{"compound": "Ba₃TiMoO₈", "space_group": "No. 160", "system": "point defect Va_Ba (q = 0) (10-fold site), 26-site supercell", "method": "PBEsol", "remark": "doubtful: the moment doesn't fit the electron count, so bands are partly filled on this k-mesh", "net spin magnetisation per cell [Bohr magnetons]": 0.796, "largest atomic spin magnetic moment [Bohr magnetons]": 0.210}